Q: What does HSE06 + spin-orbit coupling give for electrons in the conduction band of InBi (indium monobismuthide) [#129]?
A: The Seebeck coefficient α for a doping density of 1e+18/cm³ at 600 K is 44 μV K⁻¹, the Seebeck coefficient α for a doping density of 1e+19/cm³ at 600 K is 43 μV K⁻¹, the Seebeck coefficient α for a doping density of 1e+20/cm³ at 600 K is 33 μV K⁻¹ and the Seebeck coefficient α for a doping density of 1e+21/cm³ at 600 K is -58 μV K⁻¹.